DFT (r2SCAN) run on ScGa3O6 (space group No. 8) finished: modulus of rigidity (G) = 72 GPa, Young modulus = 189 GPa
DFT (r2SCAN) run on Nb4V3Cr3Si2 (space group P-6m2) finished: modulus of rigidity (G) = 102 GPa, Young modulus = 264 GPa
DFT (r2SCAN) run on Ir4Zn3Ga (space group No. 229) finished: modulus of rigidity (G) = 106 GPa, Young modulus = 278 GPa
DFT (r2SCAN) run on KTa8C4Se8 (space group No. 164) finished: modulus of rigidity (G) = 25 GPa, Young modulus = 63 GPa